Crystal & Space group & Theory & Theoretical density [g/cm3] & Energy above the convex hull of competing phases [meV/atom] & Cohesive energy (E$_{coh}$) [eV atom⁻¹] \\
\hline
SrSc$_{2}$S$_{4}$ & Pnma & r2SCAN meta-GGA & 3.34 & -39 & 5.41 \\